Simulation summary

The reaction SiH2I2 → SiHI* + H* + I* (in which further bonds part too) on bare W(110) surface (1.13 nm² cell) was studied in rev-vdW-DF2//r2SCAN+rVV10 (remark: not checked against measurements; other bonds change too), where its ΔE, separated reactants → adsorbed products equals -4.80 eV. the reaction CHCHNH* → CHCHN* + H* on Si-terminated NiSi2(111) was studied in RPBE//rev-vdW-DF2 (remark: not checked against measurements), where its reaction energy with each species adsorbed separately equals 0.73 eV. SiI* + H* → Si* + HI* on Ni2Si(100) (δ phase, Ni termination, cell axes b < a < c) was studied in rev-vdW-DF2 (remark: not checked against measurements; a bond is so stretched that an adsorbate may be little more than its pieces; the surface itself rearranges), where its reaction energy with each species adsorbed separately equals 0.97 eV. the reaction Ir(hfac)* + O* → Ir* + CF3C(O)2CHC(CF3)O* on Ir(111) (hfac: hexafluoroacetylacetonate) was studied in r2SCAN+rVV10//rev-vdW-DF2 (remark: this method puts whole depositions too far uphill), where its reaction energy with each species adsorbed separately equals 0.44 eV. The reaction hexyne → C6H10* (in which its C bonds to the surface's O; hexyne = 3-hexyne) on amorphous MoO3 slab with a surface OH density of 4.1 per nm², modeling the native oxide on molybdenum (1.46 nm² cell) was studied in HSE06-D3(BJ)//r2SCAN+rVV10 (remark: not checked against measurements; one patch of a glass that a learned potential made; the path was followed in a higher electronic state), where its ΔE, separated reactants → adsorbed products equals -2.34 eV. The reaction Ge-H* + BCl3 → Ge-Cl* + BHCl2 on Ge(100)-(2×1), with one H on each dimer atom (1.28 nm² cell) was studied in rev-vdW-DF2//r2SCAN+rVV10 (remark: not checked against measurements), where its ΔE, separated reactants → adsorbed products equals -0.35 eV, its energy of the separated products relative to the separated reactants equals -0.11 eV and its desorption energy E_des of the gas-phase product equals 0.24 eV. Within rev-vdW-DF2, the reaction Ni(Cp)* + H* → Ni* + CpH* on Ni/Si-terminated NiSi(111) (remark: this method puts whole depositions too far uphill) is found to have a reaction energy with each species adsorbed separately of 0.06 eV. the formation of Al(CH3CH(CH2)CH3)* and Me-amd* from the adsorbed Al(CH3CH(CH2)CH3)(Me-amd) complex on aluminum/nickel-terminated NiAl(110) (Me-amd: N,N'-dimethylacetamidinate) was studied in optB88-vdW//rev-vdW-DF2 (remark: this method puts whole depositions too far uphill), where its reaction energy with each species adsorbed separately equals 0.53 eV. The reaction OH* + Hacac → acac* + H2O (Hacac = acetylacetone (enol)) on wurtzite CoO(0001) with 5.7 bridging OH per nm² (a model of cobalt's native oxide) (1.40 nm² cell) was studied in rev-vdW-DF2//r2SCAN+rVV10 (remark: not checked against measurements; this method nearly closes the oxide's gap), where its ΔE, separated reactants → adsorbed products equals -1.19 eV, its energy of the separated products relative to the separated reactants equals -0.62 eV and its desorption energy E_des of the gas-phase product equals 0.57 eV. Si* + NbI5* → SiI* + NbI4* on Si-terminated NbSi2(10-12) was studied in r2SCAN+rVV10//rev-vdW-DF2 (remark: this method puts whole depositions too far uphill; the surface itself rearranges; a pose with a barely broken bond is lower), where its reaction energy with each species adsorbed separately equals -1.60 eV. the dissociation of adsorbed CH3NHC into adsorbed CH3NC and H on Cu(111) was studied in RPBE//rev-vdW-DF2 (remark: not checked against measurements), where its reaction energy with each species adsorbed separately equals -0.05 eV. the reaction cyclo[C(CHCH2)CHCHCHCHCH]* + O* → cyclo[C(CHCH)CHCHCHCHCH]* + OH* on Mo(321) was studied in RPBE//rev-vdW-DF2 (remark: not checked against measurements), where its reaction energy with each species adsorbed separately equals 0.50 eV. The reaction [C2H6N]* + Mo(C6H6)2 → [C2H6N]Mo(C6H6)* + C6H6 at a full inhibitor layer of bis(dimethylamino)dimethylsilane (bound by SiMe2(NMe2)2 → SiC4H12N* + C2H6N*; 1.1 per nm²), less one molecule per cell, on pristine (100) surface of TiN (1.78 nm² cell) was studied in r2SCAN+rVV10 (remark: not checked against measurements; a structure isn't fully relaxed; its electronic state is in doubt), where its ΔE, separated reactants → adsorbed products equals -1.20 eV and its energy of the separated products relative to the separated reactants equals -0.66 eV. The reaction Ge (adatom) + Si (top layer) → Ge (top layer) + Si (adatom) (an adatom's exchange into the top layer) on 2×1 reconstruction of the clean Si(001) surface (2.36 nm² cell) was studied in HSE06-D3(BJ)//r2SCAN+rVV10 (remark: not checked against measurements; a bare dimer is flat rather than buckled in some state), where its reaction energy ΔE equals 0.48 eV and its ΔEr (product at best site found) equals 0.29 eV. The reaction O-[C3H9Si]* + MoCl5 → O-MoCl4* + [C3H9Si]Cl at a full inhibitor layer of (dimethylamino)trimethylsilane (bound by SiMe3(NMe2) + H* → SiC3H9* + C2H7N; 2.5 per nm²), less one molecule per cell, on disordered RuO2 adlayer on Ru(0001) with surface OH coverage of 3.8 per nm² (model of native RuOx on Ru) (1.57 nm² cell) was studied in rev-vdW-DF2//r2SCAN+rVV10 (remark: not checked against measurements; a surface atom is drawn up, over an unknown barrier; its electronic state is in doubt; one patch of a glass that a learned potential made; other bonds change too), where its ΔE, separated reactants → adsorbed products equals -0.67 eV and its energy of the separated products relative to the separated reactants equals -1.32 eV. Within RPBE//rev-vdW-DF2, SiH2F(ads) → SiH2(ads) + F(ads) on Si-terminated TaSi2(10-12) (remark: not checked against measurements) is found to have a reaction energy with each species adsorbed separately of -0.10 eV.